- Ag2BO4Sc [#82], shear strain of +2.4% between the [100] and [001] directions: PET-MAD-S 1.6 (machine-learned potential) energy difference ΔE with respect to the unstrained lattice 0.055 meV/atom, shear stress 0.177 GPa
- NbV2Si6 [C222]: WC DOS within ~0.2 eV of EF 0.502 states/eV per atom
- Cl4I2InNa3 [#2]: PBEsol (remark: without LO-TO splitting) highest optical phonon frequency at Γ 231 cm^-1
- FGaMoO4 [#129], at 8 gigapascals: HSE12s (remark: without LO-TO splitting) highest optical phonon frequency at Γ 1092 cm^-1
- C2Ge2Mo3Ti [#156]: PET-OMat-S (machine-learned potential) GH 90.92 GPa, modulus of elasticity (Hill average) 236.8 GPa, elastic tensor component C11 286.4 GPa, elastic tensor component C12 130.1 GPa, elastic tensor component C13 167.6 GPa, elastic tensor component C33 303.1 GPa
- P2Ru2Sr [#69]: PBEsol+DMFT largest screened d-shell local moment in the paramagnetic phase 0.049 Bohr magnetons, largest unscreened (instantaneous) d-shell local moment 1.426 Bohr magnetons, ratio of the quasiparticle effective mass to the band mass 1.082
- Hg4MgSe3Te2 [#160]: r²SCAN lowest optical-branch frequency at the BZ center (negative for an imaginary mode) 15.27 cm^-1
- BaKNaSn [#216]: r²SCAN heat of formation -0.40 eV/atom